DFT results

r²SCAN+U predicts that CrTiTaO6 (space group P-31c) has an average volume of chromium atoms by Bader partitioning of 8.1 Å^3, an average volume of titanium atoms by Bader partitioning of 6.7 Å^3, an average volume of tantalum atoms by Bader partitioning of 8.9 Å^3 and an average volume of oxygen atoms by Bader partitioning of 11.9 Å^3. r2SCAN predicts that ordered SrIn$_{1.5}$Al$_{0.5}$ (space group Cm, No. 8) has an average volume of strontium atoms by Bader partitioning of 21.4 Å^3, an average volume of indium atoms by Bader partitioning of 34.5 Å^3 and an average volume of aluminum atoms by Bader partitioning of 25.2 Å^3. r²SCAN+rVV10 predicts that Cs$_{3}$VS$_{4}$ (space group Pnma, No. 62) has an average volume of cesium atoms by Bader partitioning of 37.8 Å^3, an average volume of vanadium atoms by Bader partitioning of 9.7 Å^3 and an average volume of sulfur atoms by Bader partitioning of 36.2 Å^3. r²SCAN+rVV10 gives Cs$_{2}$SeBr$_{2}$Cl$_{4}$ (space group I4/mmm, No. 139) an average volume of cesium atoms by Bader partitioning of 35.8 Å^3, an average volume of selenium atoms by Bader partitioning of 14.2 Å^3, an average volume of bromine atoms by Bader partitioning of 35.4 Å^3 and an average volume of chlorine atoms by Bader partitioning of 30.6 Å^3.